Calculated properties

yttrium ruthenium silicide (YRu2Si2) (I4/mmm)
functional: DFT-r2SCAN
bulk modulus B: 160 GPa

Y4ZnS3 (R-3m)
functional: DFT-r2SCAN
bulk modulus B: 84 GPa